PBE+D3 predicts that aluminum substituting for silicon in La2Si3O9 [P63/m] (1 out of 6) (remark: doubtful: the moment doesn't fit the electron count, so bands are partly filled on this k-mesh) has a net spin magnetization integrated over the cell of 0.685 μ_B and a maximum site-projected spin moment of 0.140 μ_B.
PBE+D3(BJ) predicts that a neutral Na-on-Al antisite in alpha-NaAlO2 [R-3m] (under +1.2% of biaxial strain in the (0001) plane (on the ordered crystal's own axes), 28-atom cell) has a net spin magnetization integrated over the cell of 2 μ_B and a maximum site-projected spin moment of 0.263 μ_B.